First-principles data

[r2SCAN+rVV10] GaEt3 adsorbed on amorphous Al2O3 with 7.2 F per nm², not dissociated, surface concentration 0.90E14 cm-2 (remark: one small patch, and a learned potential made the glass; the surface is metastable, as it has a lower form; a bond of the surface opens): net Bader charge on the adsorbate = 0.05 e, vacuum level shift on adsorption = -0.88 eV
[rev-vdW-DF2//r2SCAN+rVV10] defective α-AlF3(01-12) surface with one AlF3 added as an ad-unit, reaction Al(dmae)* + 2 F* → AlF2(dmae)(g) (dmae = 2-dimethylaminoethoxide) at the added Al atom (originally bonded to 5 F), 1.92 nm^2 surface supercell (remark: not checked against measurements): desorption energy of the etch product = 3.02 eV
[HSE] Cu2O [Pn-3m], Ni migration by the interstitial mechanism, path: the lowest for long-range travel, charge +1 (remark: a rival form or path lies close; the supercell may bias an open shell's anisotropy; not checked against measurements): slope of the migration barrier with tensile biaxial strain in the (001) plane (minimum over orientations) = 12 meV/%, slope of the migration barrier with tensile biaxial strain in the (001) plane (maximum over orientations) = 19 meV/%, slope of the migration barrier with tensile strain under uniaxial stress along [110] (minimum over orientations) = -9 meV/%, slope of the migration barrier with tensile strain under uniaxial stress along [110] (maximum over orientations) = 17 meV/%
[r2SCAN+rVV10] cluster of 2 Nb atoms on freestanding single-layer MoS2 with one S vacancy per 16 top-layer S sites, lowest-energy geometry found, no chemical reaction with the support (remark: this method missed its lab check; rests on an intact structure that is metastable against reacting with the surface; the flat form isn't level): energy per atom relative to the bulk metal = 1.76 eV, binding energy per atom against free atoms (positive if bound) = 5.00 eV